formula; symmetry; theory; calculated bandgap [eV]; experiment
Na2SrSnS4; R3c; DFT (r2SCAN); 2.77; band gap 3.12 eV (trigonal)
orthorhombic Mn2TeO6; Pbcm, no. 57; hybrid DFT (HSE06); 1.66; -